First-principles data

aqueous [TaO(C3H2O4)(OH)3]²⁻, distorted octahedral, singlet, ligand bound by 2 carboxyl O; ligand, in any protonation state: malonate by ωB97M-V/SMD//B3LYP-D4 with no outer waters => smallest Ta–O_carboxyl WBI 0.30, max WBI(Ta–O_carboxyl) 0.44, Wiberg bond index between tantalum and the oxo oxygen 1.64, Ta–OH Wiberg bond index (min) 0.68, maximum Ta–OH Wiberg bond index 0.77